Within r2SCAN, C incorporated on the S sublattice in zinc-blende ZnS (F-43m) (remark: this charge state isn't settled) is found to have a Bader charge of the C atom (defect charge +4) of -0.54 e, a Bader charge of the C atom (defect charge +3) of -0.52 e, a Bader charge of the C atom (defect charge +2) of -0.70 e, a Bader charge of the C atom (defect charge 0) of -1.03 e, a Bader charge of the C atom (defect charge -1) of -1.23 e and a Bader charge of the C atom (defect charge -2) of -1.40 e.
Within r2SCAN, interstitial C in ordered In0.25Al0.75As (P-43m) (ordered alloy) is found to have a Bader charge of the C atom (defect charge +1) of -1.43 e, a Bader charge of the C atom (defect charge 0) of -1.98 e, a Bader charge of the C atom (defect charge -1) of -1.81 e and a Bader charge of the C atom (defect charge -2) of -2.08 e.